Simulation summary

At the DFT (r2SCAN) level, the tungsten cobalt boride W<sub>3</sub>CoB<sub>3</sub> [Cmcm, no. 63] shows a net spin moment of 0.00 μB per atom.
At the DFT-LDA level, a (111)-oriented surface of iridium silicide Ir<sub>2</sub>Si [Pnma, no. 62] shows a surface energy of 2.69 J m-2.
According to DFT (r2SCAN), a (411)-oriented surface of Co-Be compound Co<sub>3</sub>Be<sub>5</sub> [Im-3m, no. 229] (ISPIN = 1) has a surface energy of 3.04 J m-2.
According to r²SCAN+rVV10, a (001)-oriented surface of Y<sub>4</sub>SiS<sub>3</sub> [I4/mmm, no. 139] has a surface energy of 0.94 J m-2.